crystal	symmetry	system	functional	remark	result
polar orthorhombic (Pca21) Hf0.5Zr0.5O2 with Ge on 6.25% of the cation sites	-	clamped to the polar phase's (001) plane at 0% biaxial strain, in its own lowest orientation, one quasi-random Hf15Zr15Ge2O64 cell	LDA	not checked against measurements	shortest edge length of the pseudo-cubic unit cell 4.977 Å; pseudocubic lattice parameter bpc, with apc ≤ bpc ≤ cpc 5.003 Å; longest pseudocubic lattice parameter 5.214 Å
O vacancy near the interface of HfO₂/SiO₂ on Si(110)	-	1.5 Å into the amorphous HfO2 from interface 2, the first interface of SiO2 with HfO2, at a site bonded to 3 Hf	HSE	one site in one model; this method missed its lab check	isotropic 177Hf hyperfine splitting constant of the atom bearing the most spin density, in the +1 charge state 141.8 MHz
c-Si	-	substitutional selenium impurity, net spin 1 μB at charge +1 and 0 μB at charge 0	HISS	such barriers missed their lab check, and real ones can be far lower	Marcus barrier for conduction-band electron capture by the +1 charge state 0.59 eV
hydroxylated α-quartz SiO₂(0001) (9.7 geminal silanols/nm²)	-	ordered monolayer of the aminosilane C8H21NSi (O-H* + R-SiMe2(NMe2) → O-SiMe2R* + HNMe2, R = butyl), 3.25 molecules per nm², 2 per cell	optB88-vdW on rev-vdW-DF2 geometries	this kind of calculation missed its lab check; such changes were mostly too negative	coating-induced vacuum level shift without band bending -1.19 eV
InGaZnO₄ in a low-density amorphous state at 5.24 g/cm³	-	In atom (bonded to 5 O; 2.74 Å from the defect) at interstitial H (charge +1; as a hydroxyl; nearest metals Zn at 2.6 Å, In at 2.6 Å, In at 2.7 Å, Zn at 2.9 Å and Zn at 3.1 Å)	LAK on r2SCAN geometries	such values missed their lab check, which had only other elements; a learned potential made the glass	¹¹⁵In quadrupolar coupling constant C_Q 244 MHz
HfO₂(1̄11) (monoclinic, clean surface)	-	ordered monolayer of the sulfonic acid C18H38O3S (R-SO3H → RSO3* + H*, R = octadecyl, H* on a surface anion), 4.58 molecules per nm², 2 per cell	optB88-vdW on rev-vdW-DF2 geometries	not checked against measurements	ΔE_rxn per molecule (vs uncoated surface + gas, negative if favourable) -4.47 eV
Pca2₁ HfO₂ with 12.5% Al on cation sites, compensated by vacancies on 3.12% of O sites	-	(001) film at +2% biaxial strain, one quasi-random Hf28Al4O62 cell	r2SCAN+rVV10	a more distorted form of the stress-free polar phase is lower	average effective coordination number of Al 4.9; mean Al bond length 1.894 Å; average effective coordination number of Hf 6.1; mean Hf bond length 2.117 Å; average effective coordination number of O 3.0; mean O bond length 2.083 Å
Be-doped layered hexagonal ZnO (25% of cation sites, layers held flat)	-	stress-free, one quasi-random Zn36Be12O48 cell	HSE06 on r2SCAN+rVV10 geometries	this method missed its lab check	calculated band gap (counting any defect levels) 3.4 eV
Ni on W's site in free-standing monolayer 2H-WS2	-	-	dielectric-dependent range-separated hybrid r2SCAN	a charge is only barely stable	preferred charge state when the Fermi level lies at the middle of the band gap 0.00 e; highest thermodynamically stable charge state 1 e; most negative stable charge state -2 e
hydrogen transfer from adsorbed SiH₃N(C(CH₃)(NCH₃))(CH₃) to the Ni/Si-terminated NiSi(111) surface leaving adsorbed SiH₂N(C(CH₃)(NCH₃))(CH₃)	-	-	RPBE//rev-vdW-DF2	the barrier may be too low, as DFT didn't follow the whole path; it probably has a faster way to split	activation barrier relative to the adsorbed reactant 0.09 eV; apparent activation barrier, referenced to the gas-phase reactant -0.34 eV
bixbyite In₂O₃	Ia3̄	hydrogen in an interstitial position neighboring interstitial oxygen, charge -1, C3 symmetry	HSE06 at r2SCAN's lattice	-	H...O separation between the hydrogen of the defect and the closest acceptor it points towards 2.351 Å; O–H bond length at the defect 0.962 Å
HF₂⁻-induced splitting of the Al–O bond in a water-solvated aluminum silicate cluster (Al(OH)₂(H₂O)-OSi(OH)₃)	-	3 further explicit waters, etchant at 1 mol/L, a path on which the metal first binds the new group	ωB97M-V/SMD//B3LYP-D4	this method missed its lab check; includes the metal's uptake of water; the metal may hold too few waters; forms with a further bridge, which can be much lower, were left out	electronic energy of the third intermediate relative to the separated reactants (with the bond whole and a new group other than water on the metal) -134.6 kJ/mol; electronic energy of the fourth transition structure (breaking of the Al–O bond) measured from the reactants at infinite separation -126.5 kJ mol⁻¹; electronic energy ΔE of the product complex referenced to the free reactants -146.4 kJ mol⁻¹
4-atom Au cluster on TiN(111) terminated by a complete NH layer at the positions of the next N layer	-	lowest form found, unreacted with the surface	RPBE	the same calculation in r2SCAN+rVV10 missed its lab check; a larger cell may hold a lower, longer shape; a cluster came too near its periodic image; an idealized termination	binding energy per atom relative to isolated adatoms (positive = bound) 0.43 eV; energy to remove one atom from the cluster as an isolated adatom 0.24 eV; E_f/atom, referenced to the bulk metal 0.89 eV; E_bind per atom, free-atom reference (positive = stable) 1.56 eV; reaction energy for dissociation into adsorbed fragments of 2 and 2 atoms 0.93 eV
ZrO2	Pca21	Gd on Zr's site	r2SCAN with HSE06 band edges + a polaron self-interaction correction	a charge may not be stable; the host's gap may be too narrow; the carriers probably lie mostly on the host's atoms; this method missed its lab check; 4f levels left out	charge-state transition level (0/−) referenced to the VBM 0.73 eV; charge-state transition level (0/−) under the CBM 4.77 eV
the aqueous cleavage of the Ga-P bond of Ga(OH)2(H2O)-PH2 (a cluster model of GaP) by HF	-	3 further explicit waters, etchant at 1 mol/L, a path on which the metal first binds the new group	LC-ωPBE-D3(BJ)/SMD//B3LYP-D4	this method missed its lab check; the change with temperature is unreliable; the metal has fewer neighbors than in many solids, so may react far more easily than its film; the metal may hold too few waters; ωB97M-V's barriers on metals are below measured ones	log10 of the per-bond transition state theory rate in s⁻¹ at 80 °C in 1 M etchant 3.4
beta-Si3N4	P63/m	Au on Si's site, net spin 0 μB at charge -1 and 1 μB at charge -2, in a metastable form at charge -1	HSE	a lower electronic state was found; such barriers missed their lab check, and real ones can be far lower	ΔEb for h⁺ capture (Marcus), initial charge state -2 0.84 eV